Calculated properties

rock-salt tantalum carbide (space group Fm3̄m) (orientation-averaged, single crystal, diffuse surface scattering (p = 0)) was studied in RPBE + a Boltzmann size-effect model (remark: not checked against measurements; its bulk resistivity comes from a calculation that missed its lab check; the phonons aren't converged), where its resistivity of a 5 nm wide square wire at 295 K equals 32.3 uOhm cm, its resistivity of a 10 nm wide square wire at 295 K equals 24.9 uOhm cm, its resistivity of a 20 nm wide square wire at 295 K equals 21.4 uOhm cm and its resistivity of a 50 nm wide square wire at 295 K equals 19.5 uOhm cm.

one P atom filling a single Al vacancy 4.3 Å beneath the Al/Rh-terminated (110) facet of RhAl was studied in r2SCAN+rVV10 on rescaled rev-vdW-DF2 geometries (remark: the same calculation in rev-vdW-DF2 missed its lab check on pure metals), where its energy change on replacing one aluminum atom with phosphorus drawn from gaseous PH₃ less 3/2 H₂, the removed atom going to solid aluminum equals 2.14 eV.